Computed values

α-cristobalite SiO2(101) with a single-silanol density of 4.9 nm⁻², band of the O-H stretch of weakly hydrogen-bonded OH bonded to Si (the higher in wavenumber of 2 such; 2 modes per cell) at the reacting site before the step O-H* + SiMe3(NMe2) → O-SiMe3* + HNMe2, supercell cross-section 1.6 nm² by r2SCAN+rVV10 (remark: not checked against measurements) → infrared intensity (per cell, field normal to the surface) 7.8 km/mol
Si(110) surface with all other sites capped by H, band of the bend of GeH bonded to Ge and two Si (mixed with the wag of AsH2 bonded to Ge; 2 modes per cell) at the reacting site after the step AsH3(g) → AsH2* + H* (at two bonded surface atoms (bare Ge and bare Ge)), supercell cross-section 1.3 nm² by rev-vdW-DF2 (remark: not checked against measurements; the product may have lower forms) → infrared intensity (per cell, field normal to the surface) 5.1 km/mol